Compound & Space group & System & Theory & Remark & Formation energy [eV] \\
\hline
α-BaSn(PO$_4$)$_2$ & - & neutral vacancy on the phosphorus sublattice (VP), phosphorus-rich environment & r²SCAN & - & 12.89 \\
YCuIn & P$\bar{6}$2m & neutral vacancy on the yttrium sublattice (VY), yttrium-rich environment & r²SCAN & - & 3.13 \\
RuSb & Pnma & neutral vacancy on the antimony sublattice (VSb), antimony-rich environment & r²SCAN & ends as Ru on Sb's site beside a vacancy of Ru & 2.35 \\
Gd3AlC & Pm-3m & neutral Gd vacancy, Gd-rich & r²SCAN & - & 3.53 \\
YCo$_5$Si$_3$ & P6$_3$/m & neutral vacancy on the silicon sublattice (VSi), Wyckoff site 6h, x = 0.25, y = 0.13, z = 0.25, silicon-rich growth & r²SCAN & - & 2.88 \\
SrGa$_4$O$_7$ & C2/c & neutral vacancy on the strontium sublattice (VSr), strontium-rich environment & r²SCAN & - & 11.18 \\
SrCaPdO$_3$ & C2/m & neutral vacancy on the palladium sublattice (VPd), palladium-rich environment & r²SCAN & - & 1.90 \\
BaMo3O10 & P21/c & neutral Ba vacancy, Ba-rich & r²SCAN & - & 10.92 \\
CaCu$_2$O$_3$ & Pmmn & neutral vacancy on the copper sublattice (VCu), copper-rich environment & r²SCAN & - & 1.82 \\
LaYPd$_2$Ga$_2$ & P$\bar{3}$m1 & neutral vacancy on the gallium sublattice (VGa), gallium-rich environment & r²SCAN & - & 1.61 \\
ZnBe$_3$Se$_4$ & P$\bar{4}$3m & neutral vacancy on the zinc sublattice (VZn), zinc-rich environment & r²SCAN & - & 3.68 \\
Ir$_2$MnGa & Fm$\bar{3}$m & neutral vacancy on the iridium sublattice (VIr), iridium-rich environment & r²SCAN & - & 0.47 \\
Mn3GaC & Pm-3m & neutral Mn vacancy, Mn-rich & r²SCAN & - & 1.34 \\
Al$_4$GeS$_4$ & Pa$\bar{3}$ & neutral vacancy on the germanium sublattice (VGe), germanium-rich environment & r²SCAN & - & 4.52 \\
ScFe$_6$Ga$_6$ & Immm & neutral vacancy on the scandium sublattice (VSc), scandium-rich environment & r²SCAN & - & 2.39 \\
skutterudite BaPt$_4$Ge$_{12}$ & - & neutral vacancy on the barium sublattice (VBa), barium-rich environment & r²SCAN & - & 4.22 \\